{"compound": "CuNi₂Cl₇", "space_group": "#13", "method": "DFT-r2SCAN", "magnetic moment [μB per atom]": 0.2}
{"compound": "BeIF", "space_group": "#14", "method": "HSE06+D3", "formation energy with respect to competing phases [meV per atom]": 37}
{"compound": "Ba₂AuN", "space_group": "#194", "method": "r²SCAN+rVV10", "shear modulus G [GPa]": 18, "Young's modulus of elasticity [GPa]": 48}
{"compound": "FeTiF₈", "space_group": "#2", "method": "r²SCAN+U+rVV10", "magnetic moment [μB per atom]": 0.0}
{"compound": "Ba₂SrWO₆", "space_group": "#14", "method": "DFT-r2SCAN", "V/N [Å³/atom]": 16}
{"compound": "3R-Ta₂CS₂", "method": "r²SCAN+D3", "ρ [g/cm3]": 9.20, "formation energy with respect to competing phases [meV per atom]": -35, "electronic density of states at the Fermi level N(EF) [per eV per atom]": 0.27}
{"compound": "CuGaI₄", "space_group": "#121", "method": "r²SCAN+rVV10", "ρ [g/cm3]": 5.10, "formation energy with respect to competing phases [meV per atom]": -23, "energy of cohesion [eV atom⁻¹]": 2.61}
{"compound": "MnTcO₃", "space_group": "#155", "method": "DFT-HSE06", "formation energy [eV atom⁻¹]": -1.7}
{"compound": "Cs₃Mo₅S₁₀F₃", "space_group": "#5", "method": "r²SCAN+rVV10", "formation energy [eV atom⁻¹]": -1.5}
{"compound": "AgF₃", "space_group": "#178", "method": "DFT-r2SCAN", "ρ [g/cm3]": 4.85, "formation energy with respect to competing phases [meV per atom]": -32, "energy of cohesion [eV atom⁻¹]": 2.53}
{"compound": "SrBC₂Br", "space_group": "#4", "method": "DFT-r2SCAN", "shear modulus G [GPa]": 52, "Young's modulus of elasticity [GPa]": 128}
{"compound": "As₂SeS", "space_group": "#1", "method": "rev-vdW-DF2", "V/N [Å³/atom]": 24}